1. amorphous Ga2O3, one Ne atom, at one cell's lowest site, centred 2.28 Å from the nearest atom of the undisturbed glass, closest contact Ne to O 2.46 Å, at rest: r2SCAN+rVV10 (remark: a learned potential made the glass; bonds of the glass change) net atomic charge on Ne (Bader) -0.05 e, maximum host-atom displacement 0.27 Å, strain energy E_strain of the host glass 0.12 eV
2. TiSi₂O₆ in the amorphous state, one Ne atom, at one cell's lowest site, centred 2.91 Å from the nearest atom of the undisturbed glass, closest contact Ne to O 3.11 Å, at rest: r2SCAN+rVV10 (remark: a learned potential made the glass; bonds of the glass change; counted from a lower form of the glass) net atomic charge on Ne (Bader) -0.02 e, maximum host-atom displacement 0.57 Å, strain energy E_strain of the host glass 0.00 eV